Computed values

Na₄Mg₂SeS₃ in No. 42 by DFT (LDA) => volume 24.6 Å³ per atom
cerium yttrium lutetium oxide CeYLu₂O₆ in No. 155 by MACE-MPA-0 (machine-learned potential) => volume 14.3 Å³ per atom